DFT results

tetragonal Ce1 Ru1 Si1 [P4/nmm] / MACE-MPA-0 (machine-learned potential) / heat of formation: -0.76 eV/atom